At the r2SCAN+rVV10 level, a Hf atom (bonded to 4 Cl, and to 2 O of the surface) of intact adsorbed HfCl4 on amorphous SiO2 terminated with 2.1 OSiMe3 and 2.1 OH per nm² (coverage 0.69 per nm²) (remark: one small patch, and a learned potential made the glass; the surface is metastable, as it has a lower form) shows a shortest bond length Hf-Cl of 2.33 Å, a longest bond length Hf-Cl of 2.41 Å, a shortest bond length Hf-O (to the surface) of 2.28 Å, a longest bond length Hf-O (to the surface) of 2.36 Å and a height above the adsorbate-free surface's top heavy atom of -1.6 Å.
At the r2SCAN+rVV10 level, a Hf atom (bonded to 4 Cl, and to O of the surface) of intact adsorbed HfCl4 on Si0.5Ge0.5(100) slab with one Si-bound OH and one Ge-bound H per dimer, alternating between the two sides of the row (coverage 0.82 per nm²) (remark: one random arrangement of the alloy) shows a shortest bond length Hf-Cl of 2.32 Å, a longest bond length Hf-Cl of 2.36 Å, a bond length Hf-O (to the surface) of 2.26 Å and a height above the adsorbate-free surface's top heavy atom of 1.8 Å.